First-principles data

Compound & Space group & Case & Functional & Remark & Result \\
\hline
Ru2O5 & C2/m & - & BEEF-vdW & - & calculated electronic band gap 0.00 eV \\
ZrSe2I2 & - & As substituting for Se (site 1 of 2) in a sheet, 1 in 12 & r2SCAN meta-GGA & - & VBM depth below vacuum 5.58 eV \\
rhombohedral YPt$_2$Al(11-20) & R-3m, no. 166 & d$_{slab}$ = 8.7 Å & r2SCAN meta-GGA & - & mean nearest-neighbour (NN) spacing 2.636 Å; separation of the film's two opposite outermost atomic planes 6.434 Å; shortest interatomic contact 2.531 Å \\
β-Li$_3$TaO$_4$ & C2/c, no. 15 & - & r2SCAN meta-GGA & - & formation energy -2.76 eV atom⁻¹ \\
cubic Ca$_3$SbBr$_3$ & Pm-3m, no. 221 & Br$_\text{Sb}^{×}$, calculated in a cell of 28 atoms & GAM & - & calculated widest gap in the density of states around E$_F$ 1.856 eV; calculated occupied-unoccupied gap 0.000 eV \\
tetragonal TaMo(110) & I4/mmm, no. 139 & d$_{slab}$ = 8.0 Å & HSE06 hybrid DFT & doubtful: it includes the strain energy of another functional's geometry & surface energy σ 3.48 J m⁻² \\
tetragonal IrIn$_5$(100) & I4/mcm, no. 140 & d$_{slab}$ = 10.6 Å & r2SCAN meta-GGA & - & work function φ 4.09 eV \\
orthorhombic Rb$_2$AgTaS$_4$(010) & Fddd, no. 70 & d$_{slab}$ = 13.5 Å & HSE06 hybrid DFT & - & calculated minimum direct energy gap 3.001 eV \\
trigonal Mg$_2$CoBr$_6$ & P-31m, no. 162 & nanosheet, 1L nanosheet & HSEsol & - & calculated electronic band gap 3.71 eV \\
hexagonal TiB$_2$ & - & S$_\text{B}$, 1 out of 16 & r2SCAN meta-GGA & - & ΔE$_{sub}$ 4.56 eV \\
SrYF5 & C2/c & - & HSE06 hybrid DFT & - & a-axis lattice constant 4.294 Å; unit cell dimension b 15.72 Å; lattice parameter c 5.728 Å \\
trigonal Hf$_4$SnS$_3$Se$_7$ & P3m1, no. 156 & Nb$_\text{Hf}$ (site 2 of 4), 1 out of 12 & r²SCAN+rVV10 & - & total magnetization of the cell 1 μ_B; highest spin moment of any atom 0.634 μ_B \\
hexagonal ZrTaMo$_2$S$_8$ & P-6m2, no. 187 & As$_\text{S}$ (site 1 of 4), 1 out of 32 & HSE06+D3(BJ) & doubtful: it includes the strain energy of another functional's geometry & ΔE$_{sub}$ 2.74 eV \\
monoclinic Ba$_3$Ag$_2$Zn$_4$ & C2/m, no. 12 & - & r2SCAN meta-GGA & - & formation energy -0.24 eV atom⁻¹ \\
cubic YRhPdZn(110) & F-43m, no. 216 & d$_{slab}$ = 11.4 Å & r²SCAN+D3(BJ)-ATM & - & work function φ 3.60 eV \\
orthorhombic Mg$_2$Si & Pnma, no. 62 & Ca$_\text{Mg}$ (13-fold site), 1 out of 32 & vdW-DF2 & doubtful: it includes the strain energy of another functional's geometry & ΔE$_{sub}$ -1.09 eV \\
monoclinic Y$_4$SnTe$_4$(010) & C2/m, no. 12 & d$_{slab}$ = 4.3 Å & HSE06 hybrid DFT & - & calculated electronic band gap 0.89 eV \\
tetragonal Pb$_3$Sn$_2$SeTe$_4$(110) & I4/mmm, no. 139 & d$_{slab}$ = 12.6 Å & r2SCAN meta-GGA & - & electron affinity (EA) 3.56 eV \\
orthorhombic Ta$_4$VRe$_6$Si & Amm2, no. 38 & - & r2SCAN meta-GGA & - & electronic density of states near the Fermi level (within about 0.4 eV) 0.402 states/eV per atom; formation energy referenced to the Cmmm phases of V$_5$Re$_6$Si and Ta$_5$Re$_6$Si 27.57 meV atom⁻¹ \\
Au3Ag2In & Pmmn & (100) surface, 7.2 Å film & r2SCAN meta-GGA & - & calculated electronic band gap 0.00 eV \\
wolframite-type NiMoO$_4$ & - & Ir$_\text{Ni}$, 1 out of 4 & r2SCAN meta-GGA & not the ground state & ΔE$_{sub}$ 2.21 eV \\
Si$_2$Se & - & Se$_\text{Si}^{×}$ (next to 2 Se and 2 Si) in a sheet, calculated in a cell of 24 atoms & HSE12s & - & calculated widest gap in the density of states around E$_F$ 0.581 eV; calculated occupied-unoccupied gap 0.581 eV \\
rhombohedral Ti$_2$V$_{11}$ & R-3m, no. 166 & Vac$_\text{V}^{×}$ (16-fold site), calculated in a cell of 52 atoms & DFT-LDA & - & electronic density of states near the Fermi level (within about 0.4 eV) 1.385 states/eV per atom \\
MgIr$_4$ & - & (110)-cut slab, film thickness ~13 Å, {210}-oriented with respect to the parent cubic axes & DFT (PBEsol) & - & electronic density of states near the Fermi level (within about 0.2 eV) 0.838 states/eV per atom \\